DFT results

aluminium nitride | HISS | theoretical min. direct gap: 6.768 eV | direction-averaged hole mass m_h (harmonic mean): 0.694 mₑ [lab value: band gap = 6.2 eV (wurtzite, 298 K)]
ordered RhSbSe0.25S0.75 (R3) | PBEsol | theoretical min. direct gap: 1.082 eV
Ca2GeF8 (C2/m), on the lattice of Sr2GeF8 | evGW0@r²SCAN | theoretical min. direct gap: 10.36 eV
Ba2SiSe2S2 (P21/m) | GW (G0W0@HSE06) | theoretical min. direct gap: 4.130 eV
SrSc2HfO6 (P4/mmm) | HSE06 | theoretical min. direct gap: 3.151 eV
tricopper nitride (Pm-3m), +3.6% shear strain between [001] and [110] | LDA (VWN) (remark: doubtful: the gap is so narrow that the bands may be crossed or inverted) | theoretical min. direct gap: 0.454 eV [lab value: Cu3N (Pm-3m): smallest direct gap = 1.77 eV (direct Tauc gap, N-rich film sputtered in N2+Ar at 3.5 Pa, surface oxidised, transmission)]
Sr3Sc4O9 (R3) | DD-r²SCANH | theoretical min. direct gap: 6.000 eV
cesium hexabromotantalate(V) (C2/m) | HSE06 | theoretical min. direct gap: 3.092 eV